Within optB88-vdW, trigonal ZrSnCl$_{6}$ (P-31m) is found to have a lowest zone-center optical phonon frequency (negative if imaginary) of 28.33 cm⁻¹.
monoclinic Sc$_{5}$InN$_{6}$ (P2/m) (+2% uniaxial deformation along [010], cell otherwise fixed) was studied in r²SCAN, where its lowest zone-center optical phonon frequency (negative if imaginary) equals 121.3 cm⁻¹.
Within PET-OMAD-S (machine-learned potential), hexagonal AgBPb (P6$_{3}$/mmc) is found to have a lowest zone-center optical phonon frequency (negative if imaginary) of -245.0 cm⁻¹.
Within LDA, FeRuTe4 (P2/m) (-1% uniaxial deformation along [010]) is found to have a lowest zone-center optical phonon frequency (negative if imaginary) of 108.0 cm⁻¹.
1T-PtSe$_{2}$ (biaxially strained by +3% in the (0001) plane) was studied in LDA, where its lowest zone-center optical phonon frequency (negative if imaginary) equals 160.4 cm⁻¹.
Within MACE-MPA-0 (machine-learned potential), Nb2TaMoP4 (P-6m2) is found to have a lowest zone-center optical phonon frequency (negative if imaginary) of 52.24 cm⁻¹.
Within PET-OMat-S (machine-learned potential), hexagonal Sc$_{7}$V (P-6m2) is found to have a lowest zone-center optical phonon frequency (negative if imaginary) of 44.70 cm⁻¹.
Within r²SCAN, tetragonal ordered Si$_{0.25}$Ge$_{0.75}$ (P-4m2) is found to have a lowest zone-center optical phonon frequency (negative if imaginary) of 95.25 cm⁻¹.
Within EAM (force field), tetragonal Ni$_{3}$Au$_{5}$ (P4mm) is found to have a lowest zone-center optical phonon frequency (negative if imaginary) of 40.87 cm⁻¹.
Within PET-OMAD-S (machine-learned potential), SnSb (P4/mmm) (+1.5% uniaxial strain along [110]) is found to have a lowest zone-center optical phonon frequency (negative if imaginary) of 31.07 cm⁻¹.
monoclinic SbNbO$_{4}$ (P2$_{1}$/c) (P-1 before relaxation) was studied in GGA-PBEsol, where its lowest zone-center optical phonon frequency (negative if imaginary) equals 51.42 cm⁻¹, its mean electronic dielectric constant ε$_{∞}$ equals 6.168 and its n$_{avg}$ (long-wavelength limit, mean over directions) equals 2.484. Experiment gives SbNbO4 (stibiocolumbite, Pna21) a refractive index of 2.42 (at 589 nm, least principal value).
Within PET-OMat-S (machine-learned potential), tetragonal Pb$_{2}$TiMnO$_{6}$ (P4/mmm) is found to have a lowest zone-center optical phonon frequency (negative if imaginary) of -157.2 cm⁻¹.